Computed values

compound & space group & system & theory & result \\
\hline
tetragonal Pd$_{4}$Se(001) surface & P$\bar{4}$2$_{1}$c & 11.3 Å slab & DFT-PBEsol & density of states within about 0.2 eV of the Fermi energy 0.635 states/eV per atom \\
tetragonal sodium tetrasulfide(110) surface & I$\bar{4}$2d & 3.4 Å slab & optB88-vdW & electron affinity (EA) 2.92 eV \\